First-principles data

Within rigid-ion Morse (force field), tetragonal Sn4Sr3BaO12 [P-42m] (remark: doubtful: the cell and its end members may not have kept one structure) is found to have an energy of mixing from SrSnO3 and BaSnO3 in the I4/mcm structure of 3.728 meV/atom.